compound & case & theory & remark & result \\
\hline
the aqueous cleavage of the Si-H bond of Si(SiH3)3-H (a cluster model of silicon) by NH2O⁻ & 3 further explicit waters, etchant at 1 mol/L, associative path & ωB97M-V/SMD//B3LYP-D4 & this method missed its lab check; the change with temperature is unreliable & free energy of activation ΔG$_{act}$ (80 °C, max. rise from reactants or any prior minimum) 85.7 kJ mol⁻¹; log10 of the Eyring rate constant per bond (s⁻¹) at 80 °C and 1 M etchant 0.2 \\
gaseous CdI2 & name: cadmium diiodide & ωB97M-V//ωB97X-D3(BJ) & not checked against measurements; probably a little low, as the bonds to iodine come out too short & VEA 0.60 eV; negative-ion vertical detachment energy 2.44 eV \\